Computed values

When wurtzite-stannite CZGeS [Pmn2₁] is calculated with r2SCAN+rVV10, the volume per atom is 18.3 Å³ per atom.